According to PBE0-D3(BJ)//ωB97X-D3(BJ), the gas-phase dissociative ionization e⁻ + GaMe2(NCO) → GaMe2 + NCO⁺ + 2 e⁻ (remark: not checked against measurements) has a thermodynamic energy threshold E_thr at 0 K of 16.35 eV.

According to CCSD(T)//ωB97X-D3(BJ), the polar dissociation of an isolated Pb(OH)3 molecule to Pb(OH)2⁺ and OH⁻ by electron impact (remark: not checked against measurements) has a thermodynamic energy threshold E_thr at 0 K of 8.71 eV.

According to PBE0-D3(BJ)//ωB97X-D3(BJ), electron-attachment-induced N2 loss from gas-phase Ru(CO)4(N2) giving Ru(CO)4⁻ (remark: not checked against measurements) has a thermodynamic energy threshold E_thr at 0 K of -1.56 eV.

According to r2SCAN-D4//ωB97X-D3(BJ), electron-impact dissociative attachment of C2F5CH2OH gas forming CF3CF2CHOH and H⁻ (parent molecule: 2,2,3,3,3-pentafluoro-1-propanol) (remark: not checked against measurements) has a thermodynamic energy threshold E_thr at 0 K of 3.09 eV.

According to r2SCAN-D4//ωB97X-D3(BJ), the gas-phase electron–SiOI2 collision process yielding the SiOI⁺ fragment ion, a neutral I atom and 2 free electrons (remark: not checked against measurements) has a thermodynamic energy threshold E_thr at 0 K of 11.46 eV.

At the PBE0-D3(BJ)//ωB97X-D3(BJ) level, the gas-phase ion-pair formation e⁻ + Ni(dmamp)2 → Ni(dmamp)⁻ + dmamp⁺ (rearranged) + e⁻ (dmamp: 1-dimethylamino-2-methyl-2-propoxo) (remark: not checked against measurements; a ground state's spin is unsure) shows a thermodynamic energy threshold E_thr at 0 K of 8.73 eV.

At the r2SCAN-D4//ωB97X-D3(BJ) level, the gas-phase dissociative ionization e⁻ + CH2SH → CH2⁺ + SH + 2 e⁻ (parent molecule: sulfanylmethyl radical) (remark: not checked against measurements) shows a thermodynamic energy threshold E_thr at 0 K of 14.35 eV.

At the r2SCAN-D4//ωB97X-D3(BJ) level, O⁺ fragment ion production via e⁻ + BOI → BI + O⁺ + 2e⁻ in the gas phase (remark: not checked against measurements) shows a thermodynamic energy threshold E_thr at 0 K of 22.32 eV.

According to ωB97M-V//ωB97X-D3(BJ), the gas-phase dissociative ionization e⁻ + InCl3(thf) → InCl3⁺ + THF + 2 e⁻ (thf: tetrahydrofuran) (remark: not checked against measurements) has a thermodynamic energy threshold E_thr at 0 K of 12.20 eV.

At the CCSD(T)//ωB97X-D3(BJ) level, the gas-phase dissociative electron attachment e⁻ + MoMeF5 → MoF5 + CH3⁻ (remark: not checked against measurements; some of this molecule's thresholds have a large triples correction) shows a thermodynamic energy threshold E_thr at 0 K of 1.03 eV.

At the PBE0-D3(BJ)//ωB97X-D3(BJ) level, the gas-phase DEA pathway from LaH2(OH) to the fragment anion OH⁻ and its neutral counterpart LaH2 (remark: not checked against measurements) shows a thermodynamic energy threshold E_thr at 0 K of 3.68 eV.

At the r2SCAN-D4//ωB97X-D3(BJ) level, the gas-phase ion-pair formation e⁻ + ZnEt(NCO) → Zn(NCO)⁻ + C2H5⁺ + e⁻ (remark: not checked against measurements) shows a thermodynamic energy threshold E_thr at 0 K of 8.98 eV.

At the ωB97M-V//ωB97X-D3(BJ) level, the F-loss channel forming SiF(OH)2⁻ in DEA to gaseous SiF2(OH)2 (remark: not checked against measurements) shows a thermodynamic energy threshold E_thr at 0 K of 5.28 eV.

According to B2GP-PLYP-D3(BJ)//ωB97X-D3(BJ), the gas-phase dissociative ionization e⁻ + SiBr(NMe2)2 → SiBr(NMe2) + NMe2⁺ + 2 e⁻ (remark: not checked against measurements; a ground state's spin is unsure; the ion is taken intact, though it has a lower isomer) has a thermodynamic energy threshold E_thr at 0 K of 10.80 eV.

According to CCSD(T)//ωB97X-D3(BJ), the gas-phase dissociative electron attachment e⁻ + SiMe3(OH) → SiMe3 + OH⁻ (remark: not checked against measurements) has a thermodynamic energy threshold E_thr at 0 K of 3.84 eV.

According to CCSD(T)//ωB97X-D3(BJ), the gas-phase dipolar dissociation e⁻ + Mo(CO)(PH3) → Mo(PH3)⁻ + CO⁺ + e⁻ (remark: not checked against measurements; some of this molecule's thresholds have a large triples correction; a ground state's spin is unsure; the neutral has a lower form) has a thermodynamic energy threshold E_thr at 0 K of 14.84 eV.